DFT results

Sc$_4$SbTe$_3$ (I4/mmm, tetragonal) by r2SCAN+D4, from the Fermi surface → mean plasma energy ħω_p 4.04 eV
scandium carbide Sc$_3$C (R$\bar{3}$m, rhombohedral) by r2SCAN, from the Fermi surface → mean plasma energy ħω_p 2.00 eV